DFT results

compound; space group; system; observed; method; result
Ba1 Bi1 Sb1; No. 11; -; -; r²SCAN+rVV10; formation energy from the elements -0.86 eV/atom
Ge38 I8 Nb1 Sb7; No. 146; -; -; r²SCAN, without spin-orbit coupling, at 300 K; "conduction-band density of states effective mass 4.03 mₑ; density of states effective mass of holes m_dh 2.83 mₑ"
Al1 N2 Zr4; No. 63; neutral missing nitrogen atom (VN), N-rich growth conditions; -; r²SCAN; defect formation energy 4.23 eV
ordered Hg0.25Zn0.75S; No. 31; -; -; r²SCAN+rVV10; cell volume per atom 20.7 Å^3/atom
Cd2ZnSe2S; Cmc21; -; -; HSEsol; "calculated direct band gap 1.92 eV; calculated energy gap including spin-orbit interaction 1.84 eV; crystal density 5.37 g/cc; energy relative to competing phases 22 meV per atom"
Ag1 Cl4 Li1; No. 15; -; -; r²SCAN+D4; "shear modulus μ 9 GPa; elastic modulus 22 GPa"
Cd3ZnTe4; I-42m; -; -; r²SCAN+rVV10; formation energy from the elements -0.52 eV/atom
Ag3AuS2; R-3m; -; Ag3AuS2 (uytenbogaardtite, R-3c): density = 8.3 g/cm³; r²SCAN; "crystal density 6.35 g/cc; energy relative to competing phases 42 meV per atom; cohesive energy (E_coh) 3.08 eV/atom"
double perovskite Ca2NiWO6; -; ion: Cu, by: interstitial, directions: 1; -; a learned potential (on structures that it relaxed and DFT didn't); copper interstitial migration energy along the most favorable pathway (machine-learning potential) 0.38 eV
CCPS (CuCrP2S6); No. 5; (001) surface plane; -; r²SCAN+rVV10; γ_surf 0.15 J/m^2
mercurous tungstate (Hg2WO4); No. 15; -; -; r²SCAN+rVV10; bulk modulus B_0 71 GPa
sodium metasilicate (Na2SiO3); No. 36; neutral missing oxygen atom (VO); -; r²SCAN; vacancy-induced change in total magnetic moment 0.00 μ_B
anglesite (lead(II) sulfate); -; -; density = 6.2 g/cm³ (anglesite, given as specific gravity), cohesive energy = 2390.4 kJ/mol, or 4.1291 eV per atom (298.15 K, atomisation enthalpy at 298 K); r²SCAN+rVV10; "crystal density 6.45 g/cc; energy relative to competing phases -124 meV per atom; cohesive energy (E_coh) 4.54 eV/atom"
Ag4 Cu1 F5; No. 87; -; -; r²SCAN; "crystal density 6.97 g/cc; energy relative to competing phases 12 meV per atom; cohesive energy (E_coh) 3.24 eV/atom; DOS at E_F 0.16 per eV per atom"
Sb1 Se3 Y1; No. 11; -; -; an optimally tuned hybrid (PBE-based, with a spin-orbit correction); calculated energy difference ΔE_g between the smallest direct and fundamental band gaps using the optimally tuned (OT) hybrid 0.45 eV
CuZn2GaS4; Cm; -; -; HSE06; formation energy from the elements -0.82 eV/atom